DFT results

In8P3Sb5 (Cm) by DFT-r2SCAN → average distance between P and its 4 nearest neighbours 2.624 angstrom
Rb2Be8As5P (P2/m) by DFT-PBEsol → average distance between P and its 4 nearest neighbours 2.330 angstrom, average distance between As and its 4 nearest neighbours 2.267 angstrom
In2Ga2Al2P3N3 (Pmm2) by DFT-r2SCAN → average distance between P and its 4 nearest neighbours 2.358 angstrom
In3GaSbP2As (Cm) by DFT-r2SCAN → average distance between P and its 4 nearest neighbours 2.552 angstrom, average distance between Sb and its 4 nearest neighbours 2.717 angstrom